{"compound": "Ti5ZnGa2", "space_group": "I4/mmm", "system": "(100) surface, 4.0 Å film", "method": "DFT-LDA", "remark": "doubtful: it includes the strain energy of another functional's geometry", "surface energy [J/m²]": 2.07}
{"compound": "rhombohedral I1 P1 Sr1 Zr1", "space_group": "R3m", "system": "(11-20) face, 4.0 Å film", "method": "PET-OMat-S (machine-learned potential)", "surface energy [J/m²]": 0.59}
{"compound": "rhombohedral As4 Ga4 S1 Zn1", "space_group": "R3m", "system": "(11-20) face, 7.9 Å film", "method": "optB86b-vdW", "valence band maximum below the vacuum level [eV]": 5.24}
{"compound": "Sc4InN3", "space_group": "P63/mmc", "system": "neutral Sc interstitial, 48-atom cell", "method": "MS1", "density of states N(E) averaged over approximately EF ± 0.4 eV [states/eV per atom]": 0.275}
{"compound": "rhombohedral Ag1 Ca2 O6 Ru1", "space_group": "R3", "method": "vdW-DF-cx", "largest local magnetic moment (spin contribution) [μB]": 0.861}
{"compound": "Bi3Se4", "space_group": "R-3m", "system": "P substituting for Se (6-fold site), 1 in 16", "method": "HSE06+D3(BJ)", "substitution energy [eV]": 0.44}
{"compound": "orthorhombic Co4 Fe3 Mn1 Ni8", "space_group": "Pmm2", "method": "DFT-LDA", "density of states N(E) averaged over approximately EF ± 0.4 eV [states/eV per atom]": 1.127, "spin polarization near the Fermi level [%]": -14.10, "largest local magnetic moment (spin contribution) [μB]": 2.796}
{"compound": "cubic Fe15 Pd1", "space_group": "Pm-3m", "system": "neutral Pd_Fe defect (site 4 of 4), 32-atom cell", "method": "DFT-LDA", "density of states N(E) averaged over approximately EF ± 0.4 eV [states/eV per atom]": 1.116, "spin polarization near the Fermi level [%]": 10.75, "net spin magnetization integrated over the cell [μB]": 60.4, "largest local magnetic moment (spin contribution) [μB]": 2.188}
{"compound": "monoclinic Ca3 Co4 Ga2", "space_group": "C2/m", "system": "(010) face, 4.1 Å film", "method": "DFT (PBEsol)", "surface energy [J/m²]": 1.25}
{"compound": "orthorhombic Mo2 Nb3 Ru1", "space_group": "Cmmm", "system": "(010) face, 6.7 Å film", "method": "r2SCAN meta-GGA", "density of states N(E) averaged over approximately EF ± 0.2 eV [states/eV per atom]": 0.947}
{"compound": "monoclinic Au1 Ba1 Bi2 Pt1", "space_group": "P2_1/m", "method": "PET-OMAD-S (machine-learned potential)", "lowest Γ-point phonon frequency excluding acoustic modes (imaginary reported as negative) [cm^-1]": 28.95}
{"compound": "trigonal Fe2 Si3", "space_group": "P-3m1", "system": "neutral Si_Fe defect, 30-atom cell", "method": "rev-vdW-DF2", "density of states N(E) averaged over approximately EF ± 0.4 eV [states/eV per atom]": 0.426}
{"compound": "La3N2S", "space_group": "P-3m1", "system": "neutral C interstitial, 24-atom cell", "method": "r2SCAN meta-GGA", "density of states N(E) averaged over approximately EF ± 0.4 eV [states/eV per atom]": 0.223}
{"compound": "tetragonal Nb1 Pd4", "space_group": "I4/m", "system": "(100) face, 12.5 Å film", "method": "vdW-DF3-opt2", "density of states N(E) averaged over approximately EF ± 0.2 eV [states/eV per atom]": 0.661}
{"compound": "orthorhombic Pd3 Si4 Sr2 Zn1", "space_group": "C222", "system": "Ga_Si defect (site 3 of 3), 1 in 12", "method": "r2SCAN meta-GGA", "density of states N(E) averaged over approximately EF ± 0.4 eV [states/eV per atom]": 0.387}
{"compound": "trigonal La3 S1 Se2", "space_group": "P-3m1", "system": "I_S defect, 1 in 4", "method": "MACE-MPA-0 (machine-learned potential)", "substitution energy [eV]": 2.44}
{"compound": "rhombohedral S1 Sb2 Te2", "space_group": "R-3m", "system": "two-dimensional structure, 1 layer", "method": "TM", "me* [m_0]": 0.11}
{"compound": "trigonal ordered In0.5Ga0.5S0.375Se0.625", "space_group": "P3m1", "system": "neutral S_Se defect (site 1 of 5), 48-atom cell, from the pure elements", "method": "rVV10", "energy of formation [eV]": -0.38}
{"compound": "Ta2NbWC2", "space_group": "P3m1", "method": "r2SCAN meta-GGA", "a-axis length [Å]": 3.102, "c [Å]": 9.724, "crystal density [g/cm3]": 13.58, "⟨dNN⟩ [Å]": 2.166, "minimum interatomic distance [Å]": 2.135}
{"compound": "rock-salt GaTe", "space_group": "Fm-3m", "system": "P substituting for Te, 1 in 16", "method": "r2SCAN meta-GGA", "substitution energy [eV]": 0.61}
{"compound": "monoclinic Cs2 Mo1 O2 S2", "space_group": "C2/c", "system": "(001) face, 8.7 Å film", "method": "HSE06 hybrid DFT", "⟨dNN⟩ [Å]": 2.254, "separation of the film's two opposite outermost atomic planes [Å]": 7.760, "minimum interatomic distance [Å]": 1.730}
{"compound": "C15 TiCo2", "system": "Ta_Co defect, 1 in 16", "method": "optB86b-vdW", "density of states N(E) averaged over approximately EF ± 0.4 eV [states/eV per atom]": 1.403}
{"compound": "monoclinic Mg4 Se4 Sn1 Te1", "space_group": "Cm", "method": "DFT (PBEsol)", "calculated energy band gap [eV]": 1.58}
{"compound": "MoSTe", "space_group": "P3m1", "system": "neutral H interstitial, 36-atom cell, from the pure elements", "method": "DFT-LDA", "remark": "doubtful: it includes the strain energy of another functional's geometry", "energy of formation [eV]": 0.60}
{"compound": "chalcopyrite ZnSiP2", "system": "Na_Zn defect, 1 in 8", "method": "DFT (PBEsol)", "substitution energy [eV]": 1.97}
{"compound": "trigonal As1 Au1 Sn1", "space_group": "P3m1", "system": "(11-20) face, 7.8 Å film", "method": "r2SCAN meta-GGA", "density of states N(E) averaged over approximately EF ± 0.2 eV [states/eV per atom]": 0.416}
{"compound": "monoclinic Al4 As3 Ga2 P3", "space_group": "Cm", "method": "HSE06 hybrid DFT", "calculated largest energy gap near the Fermi level [eV]": 2.014, "calculated energy gap between occupied and unoccupied states [eV]": 2.014}
{"compound": "RhSbS3", "system": "Ni substituting for Rh in a sheet, 1 in 8", "method": "HISS", "remark": "doubtful", "conduction band minimum below the vacuum level [eV]": 5.90}
{"compound": "LiCaN", "space_group": "P42/mmc", "system": "neutral N vacancy, 24-atom cell", "method": "HSE06 hybrid DFT", "remark": "doubtful", "net spin magnetization integrated over the cell [μB]": 1}
{"compound": "monoclinic Mg1 O7 Si2 Zr1", "space_group": "C2", "system": "neutral Cu_i defect, 33-atom cell", "method": "MS1", "net spin magnetization integrated over the cell [μB]": 1, "largest local magnetic moment (spin contribution) [μB]": 0.663}
{"compound": "tetragonal Ag1 La1 Sb2", "space_group": "P4/nmm", "system": "(100) face, 4.4 Å film", "method": "DFT (PBEsol)", "workfunction [eV]": 4.29}
{"compound": "monoclinic Pt3 Se4 Te2", "space_group": "Cm", "method": "DFT-LDA", "remark": "doubtful: it includes the strain energy of another functional's geometry", "ΔHf [eV per atom]": -0.40}